Simulation summary

Formula; Case; Theory; Remark; Result
amorphous Si3N4 with 4.3×10¹⁴ cm⁻² NH2 and 4.3×10¹⁴ cm⁻² NH; "reaction N-H* + HfCp2Me2 → N-Hf(C5H5)2Me* + CH4 (HfCp2Me2 = bis(cyclopentadienyl)dimethylhafnium) at a full inhibitor layer of butanal (bound by butanal → C4H8O*; 0.9 per nm²), 1.16 nm² cell"; optB88-vdW//r²SCAN+rVV10; "not checked against measurements; its edge-sharing tetrahedra may be unusually reactive; one patch of a glass that a learned potential made; the slab has a lower form"; "transition-state energy referenced to the reactants at infinite separation -0.16 eV; activation barrier relative to the adsorbed state 0.94 eV; ΔETS = ETS(with inhibitor) − ETS(without inhibitor), best site on each surface -0.12 eV; ΔE, separated reactants → adsorbed products -2.08 eV; reaction energy between isolated reactants and isolated products -1.88 eV"
a-Al2O3 with an OH site density of 7.2 sites/nm²; "reaction O-H* + Mo(NtBu)2(NMe2)2 → O-Mo(NtBu)2(NMe2)* + HNMe2 (Mo(NtBu)2(NMe2)2 = bis(tert-butylimido)bis(dimethylamido)molybdenum) at a full inhibitor layer of acetylacetone (enol) (bound by Hacac + OH* → C5H7O2* + H2O; 3.6 per nm²), 1.11 nm² cell"; optB88-vdW//r²SCAN+rVV10; "not checked against measurements; a surface atom is drawn up, over an unknown barrier; an unconfirmed saddle; one patch of a glass that a learned potential made; the slab has a lower form"; "transition-state energy referenced to the reactants at infinite separation 0.37 eV; ΔETS = ETS(with inhibitor) − ETS(without inhibitor), best site on each surface 1.65 eV"
bare Ru(0001); "reaction Hf(OtBu)4 → Hf(OtBu)3* + OtBu* (Hf(OtBu)4 = tetrakis(tert-butoxo)hafnium) at a full inhibitor layer of 3-hexyne (bound by hexyne → C6H9* + ½ H2; 3.2 per nm²), less one molecule per cell,, 1.57 nm² cell"; r²SCAN+rVV10; "not checked against measurements; from a constrained structure, not a true saddle; the inhibitors move aside, over an unknown barrier"; "transition-state energy referenced to the reactants at infinite separation 2.29 eV; activation barrier relative to the adsorbed state 3.18 eV; ΔETS = ETS(with inhibitor) − ETS(without inhibitor), best site on each surface 4.73 eV"
methylated amorphous SiO2 (a model of SiOCH), with 2.8 Si-CH3 and 1.4 OH per nm²; "reaction [C5H15N2Si]* + Ru(tmm)(CO)3 → [C5H15N2Si]Ru(tmm)(CO)2* + CO (Ru(tmm)(CO)3 = tricarbonyl(trimethylenemethane)ruthenium) at a full inhibitor layer of tris(dimethylamino)(methyl)silane (bound by SiMe(NMe2)3 + H* → SiC5H15N2* + C2H7N; 0.7 per nm²), 1.45 nm² cell"; r²SCAN+rVV10; "not checked against measurements; an unconfirmed saddle; one patch of a glass that a learned potential made; the slab may have a lower form"; "transition-state energy referenced to the reactants at infinite separation 1.46 eV; activation barrier relative to the adsorbed state 2.02 eV"